[r²SCAN] triclinic AlNi₂SiGe₂ (P1, triclinic): formation energy per atom = -0.30 eV atom⁻¹
[SevenNet-l3i5 (machine-learned potential)] orthorhombic Ca-Au-Zn compound CaAuZn (Pnma, orthorhombic): volume per atom = 21.9 Å3/atom
[SOGGA] monoclinic ordered Pd₂Al₁.₅Ga₁.₅ (P2/c, monoclinic), 2/2 superlattice (remark: doubtful: it includes the strain energy of another functional's geometry): formation energy per atom = -0.66 eV atom⁻¹
[MS-B86bl] ZrNiGe (Pnma): density of electronic states g(E) within roughly 0.4 eV on either side of the Fermi level = 0.461 states/eV per atom
[HSE06] monoclinic Sr₆SeTeS₄ (C2, monoclinic): volume per atom = 29.7 Å3/atom
[rSCAN] cubic La-Sc-Al compound LaScAl₄ (F-43m, cubic), 1/1 superlattice: density of electronic states g(E) within roughly 0.4 eV on either side of the Fermi level = 0.568 states/eV per atom
[PBEsol] orthorhombic Co-Cu-Pt-Al compound CoCuPtAl₂ (Pmn2₁, orthorhombic), 2/2 superlattice: volume per atom = 13.0 Å3/atom
[PBEsol] monoclinic strontium dioxide (SrO₂) (C2/c, monoclinic): formation energy per atom = -2.01 eV atom⁻¹; vs expt.: SrO2 (tetragonal, I4/mmm): formation enthalpy -153.2 kcal/mol (298 K)
[r2SCAN+D3(BJ)-ATM] YLa3O (Pm-3m): formation energy per atom = -1.25 eV atom⁻¹
[LDA] rock-salt PbSe (Fm-3m): bulk modulus K = 59 GPa; vs expt.: bulk modulus 47.7 GPa (cubic, from single-crystal elastic constants)
[LDA] tetragonal Mo-W-Fe-Pt compound MoWFe₂Pt₄ (P4/mmm, tetragonal), 2/2 superlattice: formation energy per atom = -0.23 eV atom⁻¹
[LDA] orthorhombic TaWAs₂ (tantalum tungsten arsenide) (Pmc2₁, orthorhombic), 1/1 superlattice: density of electronic states g(E) within roughly 0.4 eV on either side of the Fermi level = 0.420 states/eV per atom
[M11-L] B2 GaRh: density of electronic states g(E) within roughly 0.4 eV on either side of the Fermi level = 0.507 states/eV per atom
[r²SCAN] cubic Pd-Au compound PdAu (Pm-3m, cubic), 1/1 superlattice: mass per unit volume = 15.42 g/cc, ⟨dNN⟩ = 2.768 Å, lattice parameter along the a axis = 3.197 Å, average distance from Au to its 8 nearest neighbors = 2.768 Å, average distance from Pd to its 8 nearest neighbors = 2.768 Å
[PBEsol+DMFT] Ru2NiAl (Fm-3m): highest long-lived on-site d-electron moment in the paramagnetic (PM) phase = 0.171 Bohr magnetons, maximum equal-time d-shell moment = 1.501 Bohr magnetons, effective mass enhancement = 1.343
[BEEF-vdW] LaTaFeSn2 (Cmme), 1 + 1 superlattice (remark: doubtful: it includes the strain energy of another functional's geometry): formation energy per atom = -0.10 eV atom⁻¹
[MACE-MPA-0 (machine-learned potential)] orthorhombic PdPbS (palladium lead sulfide) (Pca2₁, orthorhombic) (remark: doubtful: it relaxed to a cell whose proportions differ from the given one's by over 8%): formation energy per atom = -0.31 eV atom⁻¹
[SevenNet-0 (machine-learned potential)] tetragonal SrPd₂GaSi (strontium palladium gallium silicide) (P4/nmm, tetragonal): bulk modulus K = 85 GPa
[MS2] orthorhombic PdPbSe (palladium lead selenide) (Pca2₁, orthorhombic): density of electronic states g(E) within roughly 0.4 eV on either side of the Fermi level = 0.308 states/eV per atom
[WC] hexagonal dysprosium(III) hydride (DyH₃) (P6₃/mmc, hexagonal): density of electronic states g(E) within roughly 0.4 eV on either side of the Fermi level = 1.160 states/eV per atom, near-EF spin polarization = -96.10 %, maximum spin magnetic moment on a single atom = 4.876 Bohr magnetons
[HSE06] tetragonal HfZrNi₂Si₄ (hafnium zirconium nickel silicide) (P4mm, tetragonal): formation energy per atom = -0.66 eV atom⁻¹
[PET-MAD-S 1.6 (machine-learned potential)] HgCu2SbSe4 (I-42m): formation energy per atom = -0.18 eV atom⁻¹
[PBEsol] SrSnN2 (I-42d): CBM effective mass = 0.22 m_0
[PBEsol+D3] monoclinic Al₄Se₃STe₂ (Cm, monoclinic): calculated electronic band gap = 2.42 eV